First-principles data

1. the reaction TiF4* + SiI3* → TiF3* + SiFI3* on Si/Ti-terminated C54-TiSi2(131) (axes a < b < c): harmonic transition-state theory on rev-vdW-DF2 (remark: this method missed its lab check on barriers; an adsorbate has partly split; close to its periodic image, so may depend on the cell's size; only an estimate, as no saddle converged) log10 of the reverse rate coefficient in s⁻¹ per surface site at 300 °C, for unit coverages of the reacting species 0.7
2. acac* + HCOOH* → Hacac* + HCOO* on Ir(100), Hacac: acetylacetone (enol), acac: acetylacetonate: harmonic transition-state theory on rev-vdW-DF2 (remark: this method missed its lab check on barriers; the barrier may be too low, as DFT didn't follow the whole path) log10 of the reverse rate coefficient in s⁻¹ per surface site at 300 °C, for unit coverages of the reacting species 6.9
3. transfer of the cyclo-CCHCHCHCHCH ligand from the W adatom of W(cyclo-CCHCHCHCHCH)* to the W(110) surface: harmonic transition-state theory on r2SCAN+rVV10//rev-vdW-DF2 (remark: the same calculation in rev-vdW-DF2 missed its lab check on barriers) log10 of the reverse rate coefficient in s⁻¹ per surface site at 300 °C, for unit coverages of the reacting species 8.9
4. surface reaction Al(CH3)3Cl(ads) + NiCl(ads) → Al(CH3)2Cl(ads) + Ni(CH3)Cl(ads) on Al-terminated NiAl(100): harmonic transition-state theory on optB88-vdW//rev-vdW-DF2 (remark: the same calculation in rev-vdW-DF2 missed its lab check on barriers; the saddle has no imaginary mode on a rigid slab; close to its periodic image, so may depend on the cell's size) log10 of the reverse rate coefficient in s⁻¹ per surface site at 300 °C, for unit coverages of the reacting species 1.1
5. surface reaction SiH2F2_ads → SiHF2_ads + H_ads on single-crystal Rh(100): harmonic transition-state theory on optB88-vdW//rev-vdW-DF2 (remark: the same calculation in rev-vdW-DF2 missed its lab check on barriers; it probably has a faster way to split; no saddle was found on the path; a reactant or product has no intact minimum) log10 of the reverse rate coefficient in s⁻¹ per surface site at 300 °C, for unit coverages of the reacting species 1.6
6. Si3H8* → SiH3SiH2* + SiH3* on Cl-precovered, Si-terminated CoSi2(111) (9.0 Cl/nm²), cell cross-section 1.12 nm^2: harmonic transition-state theory on r2SCAN+rVV10//rev-vdW-DF2 (remark: the same calculation in rev-vdW-DF2 missed its lab check on clean surfaces' barriers; the layer rearranges into a higher form than its reference, and a lower one may exist; an adsorbed state may be short-lived; the surface itself rearranges; may include a further rebuilding of the surface; only an estimate, as no saddle converged) log10 of the reverse rate coefficient in s⁻¹ per surface site at 300 °C, for unit coverages of the reacting species -1.8
7. transfer of one hydrogen atom from CH3CHCH2* to the surface, leaving CH2CHCH2*, on RhAl(110) (Al/Rh-terminated, 5.9 preadsorbed Al(CH3)/nm²), cell cross-section 1.01 nm^2: harmonic transition-state theory on RPBE//rev-vdW-DF2 (remark: the surface itself rearranges; an adsorbed state may be short-lived; the layer rearranges into a higher form than its reference, and a lower one may exist) log10 of the reverse rate coefficient in s⁻¹ per surface site at 300 °C, for unit coverages of the reacting species -1.0
8. the reaction Al(CH3)3* → Al(CH3)2* + CH3* on Al-terminated θ-CuAl2(001) precovered with 1.1 iPr-amd per nm², 1.83 nm² cell, iPr-amd: N,N'-diisopropylacetamidinate: harmonic transition-state theory on RPBE//rev-vdW-DF2 log10 of the reverse rate coefficient in s⁻¹ per surface site at 300 °C, for unit coverages of the reacting species 5.3, log10 of the reactive sticking probability at 300 °C, assuming no blocking by the layer -11.4
9. elementary step NH3* + I* ⟶ NH2* + HI* on I-precovered Mo(321) at 6.3 I per nm², cell cross-section 1.11 nm^2: harmonic transition-state theory on optB88-vdW//rev-vdW-DF2 (remark: the same calculation in rev-vdW-DF2 missed its lab check on clean surfaces' barriers; an adsorbed state may be short-lived) log10 of the reverse rate coefficient in s⁻¹ per surface site at 300 °C, for unit coverages of the reacting species 5.4
10. the reaction NiCl2* → NiCl* + Cl* on Ni/Si-terminated NiSi(111) precovered with 3.5 N(CH3)2 per nm², 1.16 nm² cell: harmonic transition-state theory on rev-vdW-DF2 (remark: this method missed its lab check on clean surfaces' barriers; the layer rearranges into a higher form than its reference, and a lower one may exist) log10 of the reverse rate coefficient in s⁻¹ per surface site at 300 °C, for unit coverages of the reacting species 0.9, log10 of the reactive sticking probability at 300 °C, assuming no blocking by the layer 0.0
11. the reaction HCOOH* → HCO* + OH* on Ru(0001) precovered with 1.3 hfac per nm², 1.59 nm² cell, hfac: hexafluoroacetylacetonate: harmonic transition-state theory on r2SCAN+rVV10//rev-vdW-DF2 (remark: the same calculation in rev-vdW-DF2 missed its lab check on clean surfaces' barriers) log10 of the reverse rate coefficient in s⁻¹ per surface site at 300 °C, for unit coverages of the reacting species 4.5
12. AlH(CH3)2* ⟶ AlH(CH3)* + CH3* on Al/Sc-terminated Al3Sc(111) with a N(CH3)2 areal density of 4.3 per nm², cell cross-section 1.16 nm^2: harmonic transition-state theory on optB88-vdW//rev-vdW-DF2 (remark: the same calculation in rev-vdW-DF2 missed its lab check on clean surfaces' barriers; the layer rearranges into a higher form than its reference, and a lower one may exist; the barrier may be far too high, as the path may not begin at the reactant's lowest pose; the surface itself rearranges) log10 of the reverse rate coefficient in s⁻¹ per surface site at 300 °C, for unit coverages of the reacting species -0.9
13. the reaction Mo(NH3)(CO)5* → Mo(CO)5* + NH3* on Mo/N-terminated β-Mo2N(001): harmonic transition-state theory on optB88-vdW//rev-vdW-DF2 (remark: the same calculation in rev-vdW-DF2 missed its lab check on barriers; the program warned about an electronic state; only an estimate, as no saddle converged; further bonds break past the saddle) log10 of the reverse rate coefficient in s⁻¹ per surface site at 300 °C, for unit coverages of the reacting species -3.4
14. elementary step SiH2Cl2* → SiHCl2* + H* on the Si-precovered (7.6 per nm²) Si-terminated IrSi(011) surface, axes b < a < c, cell cross-section 1.57 nm^2: harmonic transition-state theory on optB88-vdW//rev-vdW-DF2 (remark: the same calculation in rev-vdW-DF2 missed its lab check on clean surfaces' barriers; a pose with a barely broken bond is lower; an adsorbed state may be short-lived) log10 of the reverse rate coefficient in s⁻¹ per surface site at 300 °C, for unit coverages of the reacting species 2.2
15. reaction Al(C2H5)(EtCp)* → Al(C2H5)* + (EtCp)* on Al/Ru-terminated RuAl(110): harmonic transition-state theory on rev-vdW-DF2 (remark: this method missed its lab check on barriers) log10 of the reverse rate coefficient in s⁻¹ per surface site at 300 °C, for unit coverages of the reacting species 6.9
16. ZrCl2_ads + H_ads → ZrCl_ads + HCl_ads on the Al-terminated D023-ZrAl3(110) surface: harmonic transition-state theory on r2SCAN+rVV10//rev-vdW-DF2 (remark: the same calculation in rev-vdW-DF2 missed its lab check on barriers) log10 of the reverse rate coefficient in s⁻¹ per surface site at 300 °C, for unit coverages of the reacting species 12.0